Calculated properties

According to DFT-r2SCAN, CaNi9Si2 (space group I4_1/amd) has a nearest neighbours (Ni–Si) of 2.31 Å and a nearest neighbours (Ca–Ni) of 2.99 Å.